First-principles data

HfO2 (Pca2₁) doped with Ti at 12.5% of the cation sublattice, 0 GPa, one Hf28Ti4O64 quasirandom supercell, spatially uniform +P to −P switching, tetragonal pathway | HSE06 on r²SCAN+rVV10 geometries (remark: not checked against measurements; the tetragonal structure is distorted) | ferroelectric switching barrier 56.3 meV per formula unit
wurtzite-type GaN, (0001) thin film, in-plane biaxial strain +3%, homogeneous ferroelectric switching along the path through the planar h-BN-like configuration | HSE06 on r²SCAN+rVV10 geometries (remark: not checked against measurements) | ferroelectric switching barrier 448.9 meV per formula unit
polar orthorhombic (Pca21) Hf0.5Zr0.5O2 with Ti on 12.5% of the cation sites, stress-free, one quasi-random Hf14Zr14Ti4O64 cell, uniform polarization reversal with oxygen crossing the cation planes, through Pbcm | HSE06 on r²SCAN+rVV10 geometries (remark: not checked against measurements) | ferroelectric switching barrier 146.6 meV per formula unit
scandium-doped ZrO2 in the polar Pca2_1 phase, Sc on 6.25% of cation sites with compensating V_O on 1.56% of O sites, (111) film, +2% biaxial strain, one Zr30Sc2O63 SQS, lowest-barrier unconstrained switching path found, 32 f.u. | r²SCAN+rVV10 (remark: not checked against measurements) | ferroelectric switching barrier 13.4 meV per formula unit
polar orthorhombic (Pca21) HfO2 with Si on 6.25% of the cation sites, (001) film at +1% biaxial strain, one quasi-random Hf30Si2O64 cell, uniform polarization reversal with the polar and spacer layers swapping roles | HSE06 on r²SCAN+rVV10 geometries (remark: not checked against measurements; the polar phase is strongly distorted; the path passes a structure below both polar states; may be too low, as this method's own top may lie elsewhere) | ferroelectric switching barrier 4.6 meV per formula unit
scandium-doped Hf0.5Zr0.5O2 in the polar Pca2_1 phase, Sc on 6.25% of cation sites with compensating V_O on 1.56% of O sites, (001) epitaxial film, biaxial strain of +3%, alloy modelled by one Hf15Zr15Sc2O63 SQS, spatially uniform switching by oxygen transit through the metal planes, via Pbcm | LDA (remark: not checked against measurements) | ferroelectric switching barrier 141.0 meV per formula unit | total energy change on polarization reversal with the dopant configuration frozen 2.6 meV per formula unit | spontaneous polarisation along c, taken as half the switched charge 68.7 μC/cm2
yttrium-doped Hf0.5Zr0.5O2 in the polar Pca2_1 phase, Y on 6.25% of cation sites with compensating V_O on 1.56% of O sites, (111) layer under equibiaxial strain of -3%, one Hf15Zr15Y2O63 special quasi-random cell, domain-wall-free switching with interchange of spacer and polar sublayers | HSE06 on r²SCAN+rVV10 geometries (remark: not checked against measurements) | ferroelectric switching barrier 30.6 meV per formula unit
wurtzite-type GaN with magnesium substituted on 8.33% and zirconium on 8.33% of the cation sites, zero stress, single Ga40Mg4Zr4N48 SQS, lowest-energy unconstrained switching path found, 48 f.u. reversed | PBEsol (remark: not checked against measurements) | ferroelectric switching barrier 96.0 meV per formula unit
polar o-phase of Hf0.5Zr0.5O2 (Pca2₁), (001) film, -2% biaxial strain, one Hf16Zr16O64 SQS, lowest-barrier unconstrained switching path found, 32 f.u. | LDA (remark: not checked against measurements; the path passes a structure below both polar states) | ferroelectric switching barrier 31.6 meV per formula unit
cation-codoped polar orthorhombic HfO2 containing Sc (12.5% of cation sites) and Nb (12.5% of cation sites), 0 GPa, one Hf24Sc4Nb4O64 quasirandom supercell, spatially uniform +P to −P switching, tetragonal pathway | LDA (remark: not checked against measurements) | ferroelectric switching barrier 74.5 meV per formula unit | total energy change on polarization reversal with the dopant configuration frozen -0.8 meV per formula unit | spontaneous polarisation along c, taken as half the switched charge 58.5 μC/cm2
wurtzite AlN doped with 4.17% B on the cation sites, zero external stress, single Al46B2N48 SQS cell, concerted ferroelectric switching via layered hexagonal geometry | HSE06 on r²SCAN+rVV10 geometries (remark: not checked against measurements) | ferroelectric switching barrier 255.1 meV per formula unit
wurtzite GaN doped with 16.7% Lu on the cation sites, (0001) film, +3% biaxial strain, one Ga40Lu8N48 SQS, lowest-barrier unconstrained switching path found, 48 f.u. | LDA (remark: not checked against measurements) | ferroelectric switching barrier 80.3 meV per formula unit